{"formula": "orthorhombic La2RhSn4", "sg": "Amm2", "xc": "r2SCAN meta-GGA", "incompressibility [GPa]": 67}
{"formula": "orthorhombic NpAl4", "sg": "Imma", "case": "(100) face, 4.4 Å thick layer", "xc": "DFT (PBEsol)", "remark": "not the ground state", "surface energy γ [J/m2]": 1.46}
{"formula": "orthorhombic ordered MgS0.5Se0.5", "sg": "Pmmn", "case": "(010) face, 5.3 Å thick layer", "xc": "DFT-LDA", "theoretical band gap [eV]": 2.37}
{"formula": "In4Al4Se7S", "sg": "Pm", "xc": "r2SCAN+rVV10", "ΔEf [eV/atom]": -0.75}
{"formula": "rhombohedral Au3Cu", "sg": "R-3m", "case": "(11-20) face, 7.1 Å thick layer", "xc": "SevenNet-0 (machine-learned potential)", "surface energy γ [J/m2]": 1.00}
{"formula": "tetragonal ordered Ta0.5Nb0.5C", "sg": "I41/amd", "case": "(101) face, 4.0 Å thick layer", "xc": "HSE06 hybrid DFT", "remark": "doubtful: it includes the strain energy of another functional's geometry", "surface energy γ [J/m2]": 2.46}
{"formula": "trigonal Fe2CoNi3", "sg": "P-3m1", "case": "(10-10) face, 8.5 Å thick layer", "xc": "HSE06 hybrid DFT", "remark": "doubtful: it includes the strain energy of another functional's geometry", "surface energy γ [J/m2]": 1.54}
{"formula": "tetragonal Ca2AgIn5", "sg": "I4/mmm", "case": "neutral In antisite on the Ag site (In_Ag), cell size N_atoms = 32", "xc": "DFT-LDA", "density of states N(E) averaged over approximately EF ± 0.4 eV [states/eV per atom]": 0.475}